Within DFT-PBEsol, Zn5S3SeTe in R3m (remark: without LO-TO splitting) is found to have a highest optical phonon frequency at Γ of 327 cm^-1. Within DFT-PBEsol, NaMoO2 in R-3m (remark: without LO-TO splitting) is found to have a highest optical phonon frequency at Γ of 632 cm^-1. Within DFT-PBEsol, MgSnO3 in P21/m (-1.6% uniaxial strain along [010]) (remark: without LO-TO splitting) is found to have a highest optical phonon frequency at Γ of 700 cm^-1. Si2CN4 in Aea2 (+1.5% shear strain between [001] and [100]) was studied in r²SCAN+D3(BJ)-ATM (remark: without LO-TO splitting), where its highest optical phonon frequency at Γ equals 2339 cm^-1. Within PET-MAD-S 1.6+D3(BJ) (machine-learned potential), InSe in C2/m (remark: without LO-TO splitting) is found to have a highest optical phonon frequency at Γ of 228 cm^-1. Experiment gives InSe (γ (3R), R3m) a highest zone-centre phonon of 225 cm⁻¹ (single crystal, A1 nonpolar mode, Raman scattering). Within MACE-MPA-0 (machine-learned potential), HfTaB4 in Immm (remark: without LO-TO splitting) is found to have a highest optical phonon frequency at Γ of 761 cm^-1. LaPtZnAl2 in I4mm was studied in DFT-PBEsol (remark: without LO-TO splitting), where its highest optical phonon frequency at Γ equals 307 cm^-1. Na2AgAuTe2 in P-6m2 was studied in MACE-MPA-0 (machine-learned potential) (remark: without LO-TO splitting), where its highest optical phonon frequency at Γ equals 149 cm^-1. MgYPdRh in F-43m was studied in DFT-PBEsol (remark: without LO-TO splitting), where its highest optical phonon frequency at Γ equals 254 cm^-1. tetragonal YNbO4 (-1.5% uniaxial strain along [001]) was studied in DFT-r2SCAN (remark: without LO-TO splitting), where its highest optical phonon frequency at Γ equals 799 cm^-1. When unstrained YNbO4 (M fergusonite (monoclinic), C2/c) is measured, the highest zone-centre phonon is 815 cm⁻¹ (powder, Raman-active modes only, Raman spectroscopy). Nb4Rh4SbP3 in P-43m was studied in MACE-MPA-0 (machine-learned potential) (remark: without LO-TO splitting), where its highest optical phonon frequency at Γ equals 231 cm^-1. Within optB88-vdW, CaPdAlSi2 in I-4m2 (remark: without LO-TO splitting) is found to have a highest optical phonon frequency at Γ of 425 cm^-1.